Within r2SCAN+rVV10, the reaction GeCl2(g) → GeCl2* (addition to dangling bonds; the Ge atom bridges the two sites) at the two atoms of the upper terrace's last dimer (bare Si and bare Si) on otherwise H-covered Si(001)-2×1 with rebonded SB steps (4.73 nm² cell) is found to have a shorter of the two new Ge-Si bond distances in the product of 2.39 Å and a d(Ge–Si) in the product (longer of the two new bonds) of 2.39 Å.
Within r2SCAN on r2SCAN+rVV10 geometries, an O atom (in a molecule with no bond to the surface; bonded to H and C; donating an H bond to O) of intact adsorbed acetylacetone (enol) on amorphous SiO$_{2}$ bearing 4.1 OH groups per square nanometer (coverage 0.69 × 10¹⁴ cm⁻²) (remark: one small patch, and a learned potential made the glass; the surface is metastable, as it has a lower form) is found to have a Bader charge on O in the ground state of -1.25 e, a Bader charge of O with the core hole (hole charge included) of -0.74 e and a gain in QTAIM electron population of the adsorbate due to the core hole (exaggerates the charge transfer) of 0.07.